Simulation summary

Crystal & Space group & Method & Remark & Bulk/shear modulus ratio & vl [km s⁻¹] & Shear wave velocity [km s⁻¹] & Average speed of sound [km s⁻¹] & T_Debye [K] & Minimum lattice thermal conductivity [W/m-K] \\
\hline
CeLa3O6 & R-3 & r2SCAN+U & - & 2.80 & 5.44 & 2.67 & 3.00 & 339 & 0.86 \\
SrThBr6 & Pmma & r2SCAN+rVV10 & - & 2.29 & 2.86 & 1.50 & 1.68 & 161 & 0.34 \\
Zn2SrGe2 & I4/mmm & DFT-r2SCAN & metallic, and in good metals electrons carry most of the heat & 2.71 & 3.93 & 1.96 & 2.20 & 239 & 0.58 \\
Pr3Si2S8I & C2/c & DFT-r2SCAN & - & 2.17 & 4.50 & 2.40 & 2.68 & 275 & 0.61 \\
Nb3BrCl7 & Cm & r2SCAN+rVV10 & - & 1.74 & 3.69 & 2.11 & 2.34 & 245 & 0.54 \\
C10H10N6 & P-1 & r2SCAN+rVV10 & - & 2.26 & 3.53 & 1.86 & 2.08 & 293 & 0.90 \\
Sn4ZnMo & I4/mcm & DFT-r2SCAN & metallic, and in good metals electrons carry most of the heat & 2.39 & 4.02 & 2.09 & 2.34 & 248 & 0.58 \\
BiCr3B4O12 & R32 & r2SCAN+U & - & 2.38 & 7.64 & 3.96 & 4.43 & 615 & 1.9 \\
GaV2Ti & Ama2 & DFT-r2SCAN & metallic, and in good metals electrons carry most of the heat & 1.77 & 5.97 & 3.39 & 3.77 & 457 & 1.2 \\
Fe5Li5Si7O24 & P1 & r2SCAN+U & - & 1.97 & 5.87 & 3.23 & 3.60 & 448 & 1.2 \\
SrCa2SnS4 & P2/m & r2SCAN+rVV10 & - & 1.66 & 5.56 & 3.21 & 3.56 & 366 & 0.79 \\
C16H30N2O4 & C2 & r2SCAN+rVV10 & - & 1.98 & 3.84 & 2.11 & 2.35 & 347 & 1.1 \\